tetragonal CaYPt4Si4 in P4mm, #99
functional: r2SCAN
interband ε2 at 3 eV: 8.6
interband ε2 at 5 eV: 7.6

tetragonal MnNiIrGa in I-4m2, #119
functional: r2SCAN
interband ε2 at 3 eV: 15
interband ε2 at 5 eV: 8.6

Mg5Bi in Pmmn
functional: r2SCAN
interband ε2 at 3 eV: 8.6
interband ε2 at 5 eV: 1.8

tetragonal Y2ZrIn in P4/mmm, #123
functional: r2SCAN
interband ε2 at 0.5 eV: 54
interband ε2 at 0.75 eV: 39
interband ε2 at 1 eV: 33
interband ε2 at 1.25 eV: 27
interband ε2 at 1.5 eV: 21
interband ε2 at 2 eV: 16